Calculated properties

Compound & Case & Method & E$_{el}$(sextet) − E$_{el}$(doublet) [eV] \\
\hline
gaseous MnCp(CO)2(NH3)⁺ & doublet, cation of: amminedicarbonyl(cyclopentadienyl)manganese & B2GP-PLYP-D3(BJ)//ωB97X-D3(BJ) & 0.69 \\